DFT results

We ran PET-OMat-S+D3(BJ) (machine-learned potential) on a sheet of MgCdI4 (C2/m) (1 layer) and found that its cleavage energy E_cl is 0.21 J/m².
When Cl substituting for O (site 3 of 3) in Ta2O5 (Cmmm) (under +1.5% of biaxial strain in the (001) plane, 1 in 20) is calculated with PBE (remark: doubtful), the net spin magnetization integrated over the cell is 0.441 Bohr magnetons and the max. atomic spin moment m_s is 0.037 Bohr magnetons.
We ran PBEsol on the (010) surface of Sc4AlInN6 (C2/m) (9.4 Å film) and found that its ionisation energy is 3.57 eV.
When Cd2 S1 Te1 (Pmn2₁, No. 31) is calculated with WC, the atomic volume is 28.9 Å3/atom.
We ran PBEsol+U on Nb1 O8 Ta2 Ti1 (C2/m, No. 12) and found that its calculated E_gap is 0.00 eV.
When the (010) surface of InGaSb2 (Cm) (14.1 Å film) is calculated with PBEsol, the DOS near E_F (about ±0.2 eV) is 0.415 states/eV per atom.
We ran PBE+D3(BJ) on a 2D sheet of 3R-MoSSe (layer number N = 1) (remark: doubtful) and found that its average electron effective mass is 0.54 m0.
When a S substitutional on Cl in tetragonal lanthanum oxychloride (P4/nmm, No. 129) (substitution level 1/16) is calculated with PBE, the calculated largest energy gap near the Fermi level is 3.060 eV and the calculated occupied-unoccupied gap is 0.470 eV.